{"compound": "Ir/Ir(111), single adatom at an A-type step with alternating Ir and Mg edge atoms", "method": "r2SCAN+rVV10", "remark": "the adatom is metastable, as it's lower once it enters or rearranges the surface; the added element's arrangement is assumed", "energy at the step's foot relative to the terrace [eV]": -1.491}
{"compound": "single Mn adatom at a close-packed step on vicinal Cu(100)", "method": "r2SCAN+rVV10", "energy at the step's foot relative to the terrace [eV]": -0.525}
{"compound": "a single Rh adatom at a B step (with a triangular microfacet), with Ta in every second site of its edge, of Rh(111)", "method": "r2SCAN+rVV10", "remark": "the slab's magnetism may be an artefact; the added element's arrangement is assumed", "energy at the step's foot relative to the terrace [eV]": -1.236}